formula; space group; method; result
C23H14N2; P21, No. 4; r2SCAN+rVV10; "nearest neighbours (C–H) 1.08 Å; nearest neighbours (C–N) 1.33 Å; nearest neighbours (C–C) 1.36 Å"
BaMg4In8; I4/mmm; r²SCAN; "reflectance (450 nm) 78 %; reflectance (550 nm) 75 %; reflectance (633 nm) 73 %; reflectance (650 nm) 73 %"
SrSn2; Fd-3m, No. 227; r²SCAN; states at Fermi level with spin-orbit coupling 0.26 per eV per atom
C4H16Fe3N4Se4; C2/c, No. 15; r2SCAN+rVV10; "electrons per atom (filled shells, C 2p) 2.8; band centre from the valence band top (filled shells, C 2p) -6.96 eV; electrons per atom (filled shells, Se 4p) 4.8; band centre from the valence band top (filled shells, Se 4p) -2.82 eV"
MnScInSe3; Cmcm, No. 63; r2SCAN+rVV10; "elastic constant (C44) 7.5 GPa; elastic constant (C55) 29.4 GPa; elastic constant (C66) 24.4 GPa"
Cd2NiTeO6; P21/c, No. 14; r2SCAN+U; distance to the next valence band of its spin 0.00 eV
FePd15Sn4; P4/mmm, No. 123; r²SCAN; states at the Fermi level 0.39 per eV per atom
Ba2Mg3Zn2; C2/m, No. 12; r²SCAN; "elastic constant (C44) 23.3 GPa; elastic constant (C55) 10.7 GPa; elastic constant (C66) 16.2 GPa; elastic constant (C15) -2.4 GPa; elastic constant (C25) 0.4 GPa; elastic constant (C35) -0.2 GPa"
La6PaO12; R-3, No. 148; r²SCAN; "magnetisation 0.036 T; spin polarisation at Fermi level -96 %"
Ni4Ir2Pt3; C2/m, No. 12; r2SCAN + SOC; "magnetic anisotropy constant 10.3 MJ/m³; magnetic anisotropy energy 1.3 meV per magnetic atom; magnetic anisotropy field 46 T; magnetic hardness parameter 6.35; bound on the energy product 64 kJ/m³; spin magnetisation 0.57 T"
Cs2Np2ZrSe6; C2/m, No. 12; r2SCAN+rVV10; "effective density of valence states at 300 K 2.2e+19 per cm³; distance to the next valence band of its spin 0.00 eV; distance to the valence top of the other spin 1.59 eV"
La2CdRhO6; P21/c, No. 14; r²SCAN; "mean Bader charge (La) 2.16 e; mean Bader charge (Cd) 1.29 e; mean Bader charge (Rh) 1.59 e; mean Bader charge (O) -1.20 e"
K6NbP4; P63mc; r2SCAN+rVV10; "electrons per atom (filled shells, K 3p) 6.0; band centre from the Fermi level (filled shells, K 3p) -14.27 eV; electrons per atom (filled shells, Nb 4d) 4.1; electrons per atom (filled shells, P 3p) 4.3; band centre from the Fermi level (filled shells, P 3p) -1.21 eV"
CdMnCl4; R-3m, No. 166; r2SCAN+U+rVV10; "electron mass (in the ab plane) 0.41 m_e; electron mass (along c) 0.64 m_e"
Co8PdS8; Fm-3m, No. 225; r²SCAN; magnetic moment 0.0 μB/atom
MgNi2Ga2; P-3m1, No. 164; r²SCAN; "interband ε2 (0.5 eV) 24; interband ε2 (0.75 eV) 25; interband ε2 (1 eV) 17; interband ε2 (1.25 eV) 13; interband ε2 (1.5 eV) 13; interband ε2 (2 eV) 8.6"
Sc2HfS4; Cmmm, No. 65; r²SCAN; "shear modulus 55.0 GPa; Young's modulus 134 GPa; Poisson ratio 0.22; density 4.77 g/cm³; hydrostatic bulk modulus 79.0 GPa; universal anisotropy index 0.42"
YbCu4Ga8; I4/mmm, No. 139; r²SCAN; resistivity times mean free path along worst axis 15.1 ×10⁻¹⁶ Ω m²
Ba3Ga2Si3; Cmcm, No. 63; r²SCAN; formation energy -0.5 eV/atom
ThSe2 (thorium diselenide); Pnma, No. 62; r2SCAN+rVV10; electron effective mass 0.74 m_e
Pb2ZnFeO6; R3, No. 146; r2SCAN+U; "nearest neighbours (Fe–O) 1.96 Å; nearest neighbours (Zn–O) 2.04 Å; nearest neighbours (Pb–O) 2.16 Å"
In3GaO6; R-3, No. 148; r²SCAN; "bulk over shear modulus 2.48; longitudinal sound speed 6.27 km/s; transverse sound speed 3.21 km/s; mean sound speed 3.60 km/s; Debye temperature 465 K; minimum lattice thermal conductivity 1.3 W/(m K)"
Ag3SeF; R3, No. 146; r²SCAN; volume 20 Å³/atom
Nb2AuC; R-3m; r²SCAN; formation energy -0.5 eV/atom